crystal & theory & remark & result \\
\hline
an adatom of P on free-standing monolayer 2H-MoSe2 & rev-vdW-DF2 & the same atoms are lower as another defect; not checked against measurements & formation energy when neutral (from black P) 2.97 eV \\
C on Te's site in free-standing monolayer 2H-MoTe2 & HSE06 & a lower bound, as the guest's own compounds aren't counted; not checked against measurements & neutral formation energy, Mo-rich, with C from graphite 2.18 eV; neutral formation energy, Te-rich, with C from graphite 2.68 eV \\
W on Se's site in free-standing monolayer WSe2 (2H) under 4% biaxial tension & rev-vdW-DF2 & not checked against measurements & formation energy when neutral (from bcc W and solid Se) 5.71 eV; neutral defect formation energy (W-rich) 5.03 eV; neutral defect formation energy (Se-rich) 7.06 eV \\
silver atom replacing tin in a free-standing SnO monolayer & r2SCAN+rVV10 & not checked against measurements & formation energy when neutral (from fcc Ag and α-Sn) 3.06 eV \\
S-site H in free-standing 2H-WS$_{2}$ single layer & rev-vdW-DF2 & not checked against measurements & formation energy of the neutral defect, referenced to H$_{2}$ gas and α-S 2.89 eV \\
B-site Cd substitutional in a freestanding hexagonal BN sheet & HSE06 & depends on the cell's size; not checked against measurements & formation energy when neutral (from hcp Cd and α-B) 8.72 eV \\
Au_S in free-standing monolayer 1T-SnS$_{2}$ & r2SCAN+rVV10 & depends on the cell's size; not checked against measurements & formation energy when neutral (from fcc Au and α-S) 2.51 eV \\
single F atom adsorbed on the S side of free-standing 2H Janus MoSSe monolayer & r2SCAN+rVV10 & not checked against measurements & E$_{form}$ (neutral, from F$_{2}$ gas) -0.59 eV \\
adatom of S on the S face on free-standing monolayer WSSe (Janus 2H) & HSE06 & not checked against measurements & E$_{f}$^0 referenced to α-sulfur 1.30 eV \\
Br_S in free-standing monolayer 1T-HfS$_{2}$ & rev-vdW-DF2 & depends on the cell's size; a lower bound, as the guest's own compounds aren't counted; not checked against measurements & Hf-rich formation energy for charge state q = 0, with bromine supplied from solid Br -2.01 eV; S-rich formation energy for charge state q = 0, with bromine supplied from solid Br 0.35 eV \\
Fe adsorbed on free-standing single-layer 2H-MoS$_{2}$ & rev-vdW-DF2 & not checked against measurements & defect formation energy in the neutral charge state, with the Fe chemical potential set by bcc Fe 2.74 eV \\
V_Se+V_Se pair on adjacent sites of one surface sublayer in unsupported monolayer 1T-SnSe$_{2}$ & r2SCAN+rVV10 & depends on the cell's size; a carrier spreads over the cell; not checked against measurements & E$_{f}$(q = 0), referenced to bulk Se 2.64 eV; neutral defect formation energy (Sn-rich) 1.52 eV; neutral defect formation energy (Se-rich) 2.64 eV \\